{"formula": "Ca2LaFeO6", "sg": "R-3", "case": "biaxial ε∥ = -3.6%, (0001) plane", "xc": "PET-OMat-S (machine-learned potential)", "atomic volume [Å^3/atom]": 13}
{"formula": "WN", "sg": "F-43m", "xc": "PW91", "DOS near EF (about ±0.2 eV) [states/eV per atom]": 0.921, "mean Fermi velocity ⟨vF⟩ [10⁵ m/s]": 4.799}
{"formula": "AlNbAs2Br2", "case": "atomically thin sheet", "xc": "HSE06@PBE", "calculated min. direct gap [eV]": 1.433}
{"formula": "Ni8As6BiSb", "sg": "Fmm2", "case": "+3% uniaxial strain along [001]", "xc": "DFT (LDA)", "DOS near EF (about ±0.4 eV) [states/eV per atom]": 0.625}
{"formula": "InGaN2", "sg": "P3m1", "xc": "LAK", "atomic volume [Å^3/atom]": 14}
{"formula": "rutile PdF2", "sg": "P42/mnm", "xc": "DFT (PBE)", "ρ [g/cm3]": 5.649, "lattice constant a [Å]": 4.915, "unit-cell edge length c [Å]": 3.515, "⟨dNN⟩ (Pd site, 6-fold coordination) [Å]": 2.187, "measured": "density = 5.76 g/cm³ (tetragonal, 298 K), a = 4.931, c = 3.367 Å (rutile)"}
{"formula": "Ta3Ti2C5", "sg": "C2/m", "case": "ε_[010] = -0.75%, uniaxial", "xc": "DFT (r2SCAN)", "distance from Ta to its farthest first-shell neighbor [Å]": 2.243, "average Poisson strain [%]": 0.119}
{"formula": "In2AsSb", "sg": "P-4m2", "case": "biaxial ε∥ = -2.25%, (100) plane", "xc": "DFT (r2SCAN)", "unit-cell edge length c [Å]": 6.196, "ρ [g/cm3]": 5.724, "avg. NN distance rNN [Å]": 2.685, "shortest As nearest-neighbour distance [Å]": 2.646, "distance from As to its farthest first-shell neighbor [Å]": 2.674, "strain component in the direction normal to (100) [%]": 1.702}
{"formula": "Ag6InSn", "sg": "P4/mmm", "xc": "r2SCAN+D3(BJ)", "atomic volume [Å^3/atom]": 18}
{"formula": "FeAsI", "sg": "Pmn21", "xc": "DFT (r2SCAN)", "compression modulus [GPa]": 82}
{"formula": "TaS2", "case": "atomically thin sheet", "xc": "DFT (r2SCAN)", "wavenumber of the lowest-lying optical phonon at the Brillouin zone centre (negative if imaginary) [1/cm]": 225.0}
{"formula": "Ba2YBiO6", "sg": "Fm-3m", "case": "with the lattice vectors of Ba2YNbO6", "xc": "PET-OMAD-S (machine-learned potential)", "wavenumber of the lowest-lying optical phonon at the Brillouin zone centre (negative if imaginary) [1/cm]": -131.1}
{"formula": "tetragonal rutile SnO2", "case": "biaxial ε∥ = +1.5%, (110) plane", "xc": "GLLB-SC", "directionally averaged hole effective mass (harmonic mean) [mₑ]": 1.764}
{"formula": "PbZrO2Se", "sg": "P4/mmm", "case": "at 3 GPa", "xc": "PBE0", "calculated min. direct gap [eV]": 2.207}
{"formula": "ScIn2AlO6", "sg": "R3", "xc": "DFT (PBEsol)", "calculated bandgap energy [eV]": 2.9}
{"formula": "Ag2Se", "sg": "Fm-3m", "xc": "DFT (LDA)", "ρ [g/cm3]": 8.148, "avg. NN distance rNN [Å]": 2.692, "lattice constant a [Å]": 6.216, "⟨dNN⟩ (Ag site, 4-fold coordination) [Å]": 2.692, "measured": "Ag2Se (P212121): density = 8 g/cm³"}
{"formula": "LaHg2", "sg": "P6/mmm", "case": "with the lattice vectors of LaGa2", "xc": "DFT (LDA)", "DOS near EF (about ±0.2 eV) [states/eV per atom]": 1.085, "mean Fermi velocity ⟨vF⟩ [10⁵ m/s]": 4.047}
{"formula": "CaAl2C2", "sg": "P2/m", "xc": "MACE-MPA-0 (machine-learned potential)", "polycrystalline shear modulus in the Voigt-Reuss-Hill approximation [GPa]": 53.92, "Young's modulus (Voigt–Reuss–Hill average) [GPa]": 137.8, "Poisson's ratio from the Hill-averaged bulk and shear moduli": 0.278, "vL (polycrystal) [km s⁻¹]": 8.110, "polycrystalline transverse sound velocity [km s⁻¹]": 4.496, "ΘD (elastic) [K]": 608.7}
{"formula": "HfNiSi2", "sg": "Pmn21", "case": "+1.5% biaxial strain parallel to (001), zero out-of-plane strain", "xc": "WC", "DOS near EF (about ±0.2 eV) [states/eV per atom]": 0.303, "strain energy [meV atom⁻¹]": 7.938, "direction-averaged in-plane stress σip (positive for tension) [GPa]": 5.714}
{"formula": "MoReTe4", "sg": "Cm", "xc": "MACE-MPA-0 (machine-learned potential)", "remark": "doubtful: it includes the strain energy of another functional's geometry", "E_form [eV/atom]": -0.1}
{"formula": "Pd2AgLi", "sg": "Fm-3m", "case": "with the lattice vectors of Pd2AgCu", "xc": "DFT (r2SCAN)", "mean Fermi velocity ⟨vF⟩ [10⁵ m/s]": 4.215}
{"formula": "Ga3InAs4", "sg": "P-43m", "xc": "GFN1-xTB (tight binding)", "polycrystalline shear modulus in the Voigt-Reuss-Hill approximation [GPa]": 24.68, "Young's modulus (Voigt–Reuss–Hill average) [GPa]": 65.20, "elastic tensor component C11 [GPa]": 83.65, "elastic tensor component C12 [GPa]": 49.06, "elastic tensor component C44 [GPa]": 31.33, "Poisson's ratio from the Hill-averaged bulk and shear moduli": 0.321}
{"formula": "MgCu3S2Se2", "sg": "P3m1", "xc": "PBE+D3(BJ)", "remark": "doubtful: it includes the strain energy of another functional's geometry", "E_form [eV/atom]": -0.4}
{"formula": "AlNbO4", "sg": "Cmmm", "xc": "GW (G0W0 from PBEsol)", "calculated bandgap energy [eV]": 3.0}
{"formula": "Al2O3", "sg": "R-3", "case": "ε_[0001] = +2%, uniaxial", "xc": "DFT (PBEsol)", "effective mass of electrons [mₑ]": 0.39}
{"formula": "ZrHf3O8", "sg": "Cmmm", "case": "strained +5.4% in shear between [001] and [100]", "xc": "DFT (LDA)", "directionally averaged hole effective mass (harmonic mean) [mₑ]": 2.286}
{"formula": "SrBaZr2O6", "sg": "Fm-3m", "xc": "DFT (PBE)", "E_form [eV/atom]": -3.3}
{"formula": "TaNbP2", "sg": "Imm2", "case": "-2.4% biaxial strain in the (010) plane", "xc": "DFT (PBE)", "remark": "without LO-TO splitting", "top zone-centre optical mode [1/cm]": 405}
{"formula": "GeSSe", "case": "atomically thin sheet, biaxially strained in plane by +2%", "xc": "PBE+D3(BJ)", "remark": "doubtful", "ionisation energy [eV]": 6.2}
{"formula": "KSb2", "sg": "Fd-3m", "xc": "PBEsol+D3(BJ)", "calculated bandgap energy [eV]": 0.0}
{"formula": "CsPbCl2Br perovskite", "sg": "P4/mmm", "case": "biaxial ε∥ = -1.2%, (100) plane", "xc": "PBEsol+D3(BJ)", "atomic volume [Å^3/atom]": 35}
{"formula": "ScAlO3", "sg": "R32", "xc": "MACE-MPA-0 (machine-learned potential)", "compression modulus [GPa]": 193, "measured": "ScAlO3 (orthorhombic perovskite, Pnma): bulk modulus = 218 GPa (298 K)"}